Calculated properties

1. ordered Cd0.125Zn0.875S [Pm], Se atom occupying a S lattice site (Se_S) (site 6 of 8), 1 in 16: BLYP (remark: doubtful: it includes the strain energy of another functional's geometry) substitution energy 0.27 eV
2. TaAl2 [Pnma], neutral interstitial O (O_i), 24-atom cell: HSE06 density of states within about 0.4 eV of the Fermi level 0.304 states/eV per atom